First-principles data

Sb2Ga3P4As (R3m) by HSE06 hybrid DFT → theoretical band gap 0.00 eV